Computed values

| formula | case | functional | remark | Bader effective charge of the reacting Ga atom at the reaction's saddle point [e] | Bader effective charge of the reacting N atom at the reaction's saddle point [e] | Bader effective charge of the reacting Cl atom at the reaction's saddle point [e] | Bader effective charge of the reacting O atom at the reaction's saddle point [e] |
|---|---|---|---|---|---|---|---|
| GaN(10-10) with each surface Ga terminated by one F and each surface N by one H | etch step *Ga + *NH + HCl(g) + H2O(g) → *Ga-Cl + *NH-H + H2O(g) (HCl splitting its H-Cl bond over Ga and NH, with H2O as the proton's relay), 0.99 nm² supercell | r2SCAN+rVV10 | charges from the smooth valence density | 1.76 | -1.57 | -0.65 | -1.29 |